- 4H-SiC (P63mc), phosphorus–phosphorus complex (P_C–P_Si), 4H polytype, charge +1, spin 1/2, on the hexagonal site of C and the quasi-cubic site of Si, about Cs symmetry, nucleus: C with 1 P at 1.80 Å and 3 Si at 1.90 to 1.91 Å, 1.8 Å from the atom with the most spin: r2SCAN on HSE06 geometries (remark: this charge is never the stable one; in a test radical the isotropic part was over 25% off the all-electron value) carbon-13 contact hyperfine coupling 66.8 MHz, ¹³C anisotropic hyperfine parameter b (A∥ = a + 2b) 1.38 MHz
- gas-phase dissociative ionization e⁻ + SbH(NEtMe)2 → Sb(NEtMe)2 + H⁺ + 2 e⁻: CCSD(T)//ωB97X-D3(BJ) (remark: not checked against measurements) thermochemical threshold at 0 K 16.34 eV
- aminated monoclinic HfO2(001), with 3.8 bridging NH2 and 3.8 bridging OH per nm², reaction N-H* + MoO2Cl2 → N-MoO2Cl* + HCl (first ligand exchange), 1.06 nm² surface cell: RPBE//r2SCAN+rVV10 (remark: not checked against measurements) reaction energy at the most stable site found, from separated reactants to separated products 0.54 eV
- V_O in a-In-Sn-Zn-O (In:Sn:Zn = 1:1:1): DD-PBE0 (remark: a learned potential made the glass; not checked against measurements; only 9 of 24 sites gave a value; in r2SCAN it would probably ionise first at most sites; a larger cell would probably lower r2SCAN's barrier at most sites) standard deviation over sites of the lowest single-hop vacancy migration barrier, charge 0 0.69 eV
- rutile TiO2 (P42/mnm), Mo on Ti's site, charge -1, spin 3/2, about D2h symmetry, nucleus: O with 2 Ti at 1.90 to 1.92 Å and 1 Mo at 2.06 Å, 2.06 Å from the atom with the most spin, mean of 4 alike: HSE06 ¹⁷O hyperfine coupling (A_xx + A_yy + A_zz)/3 2.48 MHz, uniaxial hyperfine constant b of the oxygen-17 nucleus (A∥ = a + 2b) 1.24 MHz, ¹⁷O C_Q 1.93 MHz, electric field gradient asymmetry parameter 0.82, N↑ − N↓ in the atom's Voronoi cell 0.061 electrons, net s-electron spin within the atom's projector augmented-wave sphere -0.001 electrons
- the reaction Ru(dmpd)2* → Ru(dmpd)* + dmpd* on Ru(0001) precovered with 0.6 dmpd per nm², 1.59 nm² cell, dmpd: 2,4-dimethylpentadienyl: harmonic transition-state theory on r2SCAN+rVV10//rev-vdW-DF2 (remark: the same calculation in rev-vdW-DF2 missed its lab check on clean surfaces' barriers; the path may rise further; only an estimate, as no saddle converged; may be too fast, as any rise to the separated fragments isn't counted) 200 °C forward rate constant, log10(k/s⁻¹) 1.4, 300 °C forward rate constant, log10(k/s⁻¹) 3.5, 400 °C forward rate constant, log10(k/s⁻¹) 5.0
- cleavage of the Si-N bond in SiF3-N(SiH3)2 (a Si3N4 model cluster) by aqueous F⁻, microsolvated by 6 extra waters, 1 mol/L etchant, associative route: LC-ωPBE-D3(BJ)/SMD//B3LYP-D4 (remark: this method missed its lab check; ωB97M-V's Si-N barriers are far below those from measured etch rates) ΔG‡ at 25 °C (maximum rise in G from the reactants or any prior minimum) 37.4 kJ mol⁻¹, base-10 logarithm of the per-bond Eyring rate in s⁻¹ at 25 °C and an etchant concentration of 1 mol L⁻¹ 6.2
- grain-boundary In in fcc Cu (Σ9 asymmetric tilt, planes (111)/(-1-15), axis [1-10]), 1.00 nm² per solute atom: r²SCAN (remark: only its sign was checked against measurements) Rice-Wang ΔW_sep per solute, no solute migration to a better surface site after cleavage (< 0 embrittling) -0.58 eV, change in the Griffith work of interfacial separation due to the solute (solute left at the site where cleavage finds it) -0.09 J/m^2